{"formula": "4H-silicon carbide", "case": "defect pair of a phosphorus-for-silicon substitution and a scandium-for-silicon substitution (PSi–ScSi), 4H polytype, charge +1, spin 1/2, on the quasi-cubic site of Si and the quasi-cubic site of Si, about C1 symmetry, nucleus: C with 4 Si at 1.87 to 1.90 Å, 2.81 Å from the atom with the most spin", "xc": "r2SCAN on HSE06 geometries", "remark": "in a test radical the isotropic part was over 25% off the all-electron value", "isotropic ¹³C hyperfine coupling a [MHz]": 14.9, "axial ¹³C hyperfine coupling b (A∥ = a + 2b) [MHz]": 7.36}
{"formula": "cubic diamond (carbon)", "case": "defect pair of magnesium on a lattice site and nitrogen on a lattice site (MgC–NC), charge +1, spin 1, about C3v symmetry, nucleus: C with 4 C at 1.52 to 1.55 Å, 2.31 Å from the atom with the most spin, mean of 3 alike", "xc": "PBEsol on HSE06 geometries", "isotropic ¹³C hyperfine coupling a [MHz]": 10.8, "axial ¹³C hyperfine coupling b (A∥ = a + 2b) [MHz]": 2.41, "net spin on the atom (in its Voronoi cell) [electrons]": 0.035}